[DFT (LDA)] (11-20)-oriented rhombohedral C3 Hf4 surface in R-3m, film thickness 8.2 Å: N(E) within ~0.2 eV of E_F = 0.490 states/eV per atom
[DFT-r2SCAN] monoclinic Nb1 Se4 Zr1 in P2/m, two-dimensional structure, 1-layer slab: N(E) within ~0.2 eV of E_F = 0.432 states/eV per atom
[DFT-r2SCAN] (110)-oriented tetragonal Ag1 Zn4 surface in I4/m, film thickness 8.7 Å (remark: doubtful): N(E) within ~0.2 eV of E_F = 0.266 states/eV per atom
[HSEsol] (001)-oriented orthorhombic Ge3 Mg1 Sr1 surface in Cmcm, film thickness 4.0 Å (remark: doubtful): N(E) within ~0.2 eV of E_F = 0.310 states/eV per atom